First-principles data

Within SevenNet-l3i5 (machine-learned potential), Ni10As2Te3Se (Amm2) (remark: doubtful: it includes the strain energy of another functional's geometry) is found to have an energy of mixing from Ni5AsTe2 and Ni5AsSe2 in the I4/mmm structure of -2.765 meV/atom. Within DFT-PBEsol, a N$_{i}^{0}$ center in orthorhombic Al3 Cu2 Ir2 Ni1 (Cmm2, No. 35) (32-atom supercell) is found to have a density of states within about 0.4 eV of the Fermi level of 0.505 states/eV per atom. A V$_{Li}^{0}$ center in orthorhombic I4 Li2 Mg1 (Cmmm, No. 65) (42-atom supercell) was studied in DFT-r2SCAN, where its mean outward shift of the defect site's first shell of neighbours equals 0.055 Å and its largest shift of a host atom equals 0.097 Å. hexagonal Hf5 Si3 (P6$_{3}$/mcm, No. 193) was studied in r2SCAN+rVV10, where its density of states within about 0.4 eV of the Fermi level equals 0.453 states/eV per atom.